DFT results

* TlGa3Al2N6 (P3m1): PBEsol formation energy -0.56 eV/atom
* FeGe2 (I4/mcm), +2.4% biaxial strain in the (110) plane: HSEsol V/N 14.9 Å³ per atom
* LuScS2BrCl (Pmm2): r²SCAN+D3(BJ) lattice parameter a 3.797 Å, unit-cell parameter b 5.175 Å, unit-cell parameter c 7.738 Å, density ρ 4.361 g/cm3, mean NN distance 2.596 Å, average nearest-neighbor distance around Br (CN = 2) 2.728 Å
* Fr2Ag2TiTe4 (C222): PBEsol formation energy -0.68 eV/atom
* ordered Rb0.5K0.5ZnF3 (Fm-3m): r²SCAN E_mix (ref. KZnF3 and RbZnF3, both Pm-3m) 1.729 meV atom⁻¹
* TiZn2Al (P4/mmm): HSE06 DOS within ~0.2 eV of E_F 0.300 states/eV per atom, Fermi velocity averaged over the Fermi surface 6.504 10⁵ m/s, Voigt–Reuss–Hill shear modulus 77.31 GPa, polycrystalline Young's modulus (Hill) 187.7 GPa, elastic modulus C11 196.4 GPa, elastic modulus C12 70.90 GPa
* ordered Cd0.2Hg0.8Se0.4Te0.6 (I-4m2): HSE06 V/N 32.9 Å³ per atom
* RbCdSbBr3Cl3 (P1), [100] axis strained uniaxially by +1.6%: SCAN+rVV10 theoretical direct gap E_g,dir 3.376 eV